NbCoAl2 in P4/mmm, spins ferromagnetic
functional: GGA-PBEsol
mean density of states in a window of roughly ±0.4 eV centred on E$_F$: 0.788 states/eV per atom
spin polarisation in the vicinity of the Fermi level: -12.53 %
maximum atom-resolved spin moment: 0.417 μ_B

Nb$_7$Co$_6$ μ phase, +0.75% biaxial strain in the (0001) plane
functional: LDA
mean density of states in a window of roughly ±0.4 eV centred on E$_F$: 1.129 states/eV per atom

cubic Ca$_3$TaO$_4$ in Pm$\bar{3}$m
functional: r²SCAN
remark: doubtful
mean density of states in a window of roughly ±0.4 eV centred on E$_F$: 0.355 states/eV per atom

monoclinic ZrSiC$_2$ in Pm
functional: GGA-PBEsol
mean density of states in a window of roughly ±0.4 eV centred on E$_F$: 0.236 states/eV per atom

MoSiC2 in P3m1, at 8 GPa
functional: GGA-PBE
mean density of states in a window of roughly ±0.4 eV centred on E$_F$: 0.386 states/eV per atom

hexagonal Hf$_6$AlSiC$_4$ in P$\bar{6}$m2, on the lattice of Ti6AlSiC4
functional: WC
mean density of states in a window of roughly ±0.4 eV centred on E$_F$: 0.264 states/eV per atom

trigonal HfZr$_2$N$_3$ in P$\bar{3}$m1, -1.2% uniaxial strain along [11-20]
functional: WC
mean density of states in a window of roughly ±0.4 eV centred on E$_F$: 0.319 states/eV per atom

C₂MnNb₄S₄ in #10
functional: WC
mean density of states in a window of roughly ±0.4 eV centred on E$_F$: 0.452 states/eV per atom
spin polarisation in the vicinity of the Fermi level: -10.18 %
maximum atom-resolved spin moment: 1.793 μ_B